First-principles data

- ZrTiCo₂Si₂ in Imma, no. 74: SevenNet-0 (machine-learned potential) Voigt–Reuss–Hill shear modulus 40.08 GPa, E_Hill 110.2 GPa, largest normal-mode wavenumber at the simulation cell's Brillouin-zone center 400.6 1/cm, mixing energy relative to ZrCoSi and TiCoSi in the P4/nmm structure 18.35 meV per atom, Poisson's ratio from the Hill-averaged bulk and shear moduli 0.374, polycrystalline P-wave velocity 5.729 km s⁻¹